Simulation summary

alpha-aluminium oxide (#167), zinc–hydrogen defect pair (Zn_Al–H_i), charge -1, spin 1/2, about C3 symmetry, nucleus: Al with 6 O at 1.86 to 1.98 Å, 2.79 Å from the atom with the most spin, mean of 6 alike by HSE06 (remark: this charge is never the stable one; the isotropic part lacks core polarization) => a_iso(²⁷Al) -3.02 MHz, axial part b of the aluminum-27 hyperfine interaction (A∥ = A_iso + 2b) 0.64 MHz
w-aluminium nitride, nickel atom occupying an aluminum lattice site (Ni_Al), charge -1, spin 1, about Cs symmetry, nucleus: Al with 4 N at 1.83 to 1.91 Å, 3.13 Å from the atom with the most spin, mean of 2 alike by DD-PBE0 on HSE06 geometries (remark: the isotropic part lacks core polarization) => a_iso(²⁷Al) -1.33 MHz, axial part b of the aluminum-27 hyperfine interaction (A∥ = A_iso + 2b) 0.71 MHz